Computed values

| compound | case | method | shortest distance from the molecule's Al to the surface's Ru [Å] | precursor Al height above the top non-hydrogen atom of the undisturbed layer [Å] | net Bader charge of the adsorbed molecule [e] |
|---|---|---|---|---|---|
| clean Ru(0001) | trimethylaluminium adsorbed on a full inhibitor layer of bis(dimethylamino)dimethylsilane (bound by SiMe2(NMe2)2 → SiC6H17N2* + ½ H2; 1.9 per nm²), less one molecule per cell,, 1.57 nm² cell | r2SCAN+rVV10 | 2.50 | -2.7 | 0.26 |